Simulation summary

At the MACE-MPA-0 (machine-learned potential) level, SrNi$_{2}$As$_{2}$ in I4/mmm, #139 (ε$_{biax}$ = +3% in the (100) plane) shows a lowest optical phonon at the zone centre (negative if imaginary) of -45.70 cm⁻¹.
According to PET-OMat-S (machine-learned potential), SrPdGa$_{3}$ in I4mm, #107 has a lowest optical phonon at the zone centre (negative if imaginary) of 72.89 cm⁻¹.
At the r2SCAN level, AuGeAs$_{2}$ in C2/m, #12 (ε$_{biax}$ = +1% in the (100) plane) shows a lowest optical phonon at the zone centre (negative if imaginary) of 44.99 cm⁻¹.
At the PBEsol level, K$_{4}$TlF$_{5}$ in I4, #79 shows a lowest optical phonon at the zone centre (negative if imaginary) of 31.03 cm⁻¹, a mean electronic relative permittivity of 2.448, a long-wavelength refractive index (mean over directions) of 1.565 and a birefringence (extraordinary less ordinary index) of 0.038.
According to r2SCAN, BaPb$_{3}$Se$_{4}$ in Cmmm, #65 (using the BaPb$_{3}$S$_{4}$ cell parameters) has a lowest optical phonon at the zone centre (negative if imaginary) of 34.37 cm⁻¹.
At the PBEsol level, C11b Cr2Al in I4/mmm (-1.6% biaxial strain in the (110) plane) shows a lowest optical phonon at the zone centre (negative if imaginary) of 231.4 cm⁻¹.
According to r2SCAN+D3(BJ), beta-As$_{2}$Te$_{3}$ (ε$_{biax}$ = -1.6% in the (0001) plane) has a lowest optical phonon at the zone centre (negative if imaginary) of 44.86 cm⁻¹.
According to LDA, Rb$_{2}$AsCl$_{5}$ in I4mm, #107 has a lowest optical phonon at the zone centre (negative if imaginary) of 36.93 cm⁻¹.
According to PBEsol, CsCoS$_{2}$ in Immm, #71 has a lowest optical phonon at the zone centre (negative if imaginary) of 31.24 cm⁻¹.
At the PBEsol level, LaYGaAl in Amm2, #38 shows a lowest optical phonon at the zone centre (negative if imaginary) of 97.34 cm⁻¹, an electron-phonon coupling constant λ of 0.421 and an electrons' mean free path at 300 K of 3.216 nm.
According to LDA, ordered Sn$_{0.25}$Si$_{0.75}$ in Cm, #8 (ε$_{biax}$ = +3% in the (001) plane) has a lowest optical phonon at the zone centre (negative if imaginary) of 64.89 cm⁻¹.
According to BEEF-vdW, ordered Mg$_{0.75}$Hg$_{0.25}$O in P-6m2, #187 has a lowest optical phonon at the zone centre (negative if imaginary) of -194.3 cm⁻¹.
At the PBEsol level, TiIr$_{3}$ in P6$_{3}$/mmc, #194 shows a lowest optical phonon at the zone centre (negative if imaginary) of 99.84 cm⁻¹, a resistivity from phonons at 300 K (in the basal plane) of 37.15 μΩ cm, a resistivity from phonons at 300 K (along c) of 34.23 μΩ cm, an electron-phonon coupling constant λ of 0.863 and an electrons' mean free path at 300 K of 4.159 nm.
At the r2SCAN level, hcp Co in P63/mmc (+1% uniaxial strain along [1-100]) (remark: doubtful: the result may have an error that comes from the set-up or the analysis) shows a lowest optical phonon at the zone centre (negative if imaginary) of -274.2 cm⁻¹.
According to WC, Pd3PtAg2S6 in P-3m1 has a lowest optical phonon at the zone centre (negative if imaginary) of 65.27 cm⁻¹.
According to HSE06, BaMgPt$_{2}$Si in I-4m2, #119 has a lowest optical phonon at the zone centre (negative if imaginary) of 69.81 cm⁻¹.